crystal & symmetry & case & theory & 300 K Seebeck coefficient when doped to 1e+18 carriers per cubic centimeter [μV K⁻¹] & 300 K Seebeck coefficient when doped to 1e+19 carriers per cubic centimeter [μV K⁻¹] & 300 K Seebeck coefficient when doped to 1e+20 carriers per cubic centimeter [μV K⁻¹] & 300 K Seebeck coefficient when doped to 1e+21 carriers per cubic centimeter [μV K⁻¹] \\
\hline
orthorhombic SrBa$_2$O$_3$ & Immm & positive charge carriers (holes) & HSE06 + SOC & 691 & 493 & 300 & 116 \\